Simulation summary

Within PBE+U, EuReC2 in No. 63 is found to have a mean atomic volume of 16.0 A^3/atom.